{"formula": "NH3 adsorbed on Rh(111) precovered with 7.0 Cl per nm²", "case": "1.01 nm² cell", "xc": "rev-vdW-DF2", "minimum bond length from adsorbed-species nitrogen to surface rhodium [angstrom]": 2.10, "adsorbate N–H bond length [angstrom]": 1.03}